Calculated properties

## rhombohedral TiSn2Te6 (space group R-3, #148), R-3 configuration, 33% heteroatomic pairs
PET-OMat-S (machine-learned potential) results
remark: doubtful: it includes the strain energy of another functional's geometry
energy difference ΔE with respect to the R-3 arrangement having 67% dissimilar-atom pairs: 9.002 meV/atom

## Ag2TeBr6 (space group R-3), R3 order with 67% unlike pairs
SevenNet-l3i5 (machine-learned potential) results
remark: doubtful: it includes the strain energy of another functional's geometry
energy difference ΔE with respect to the R-3 arrangement having 67% dissimilar-atom pairs: 0.391 meV/atom

## BaAl2TiO6 (space group R3), R3 order with 67% unlike pairs
PBEsol results
energy difference ΔE with respect to the R-3 arrangement having 67% dissimilar-atom pairs: -1.437 meV/atom

## rhombohedral BaGa2GeO6 (space group R3, #146), R3 configuration, 67% heteroatomic pairs
HSE06 results
energy difference ΔE with respect to the R-3 arrangement having 67% dissimilar-atom pairs: 2.850 meV/atom

## rhombohedral ordered ScIn0.5Ga0.5O3 (space group R3, #146), R3 configuration, 67% heteroatomic pairs
LDA results
remark: doubtful: it includes the strain energy of another functional's geometry
energy difference ΔE with respect to the R-3 arrangement having 67% dissimilar-atom pairs: -1.287 meV/atom